Calculated properties

1. antiparallel bilayer of GaS in AbbA AccA stacking, stacking sequence read from the bottom up, capital letters denote anions: HSE06-D3(BJ) on r2SCAN+rVV10 geometries (remark: not checked against measurements; sensitive to the layer spacing, which this method didn't relax) energy relative to AbbA BaaB stacking 88.84 meV per unit cell
2. [In(NH₂OH)₂(H₂O)₄]3+ in water, octahedral, singlet, ligand bound by 2 O on N, protonated at amine N ×2; ligand, in any protonation state: hydroxylamine: B3LYP-D4/C-PCM with no outer waters shortest bond length from In to the ligand's O on N 2.132 Å, longest bond length from In to the ligand's O on N 2.155 Å, shortest In–O(aqua) bond length 2.208 Å, largest In–O_w bond distance 2.253 Å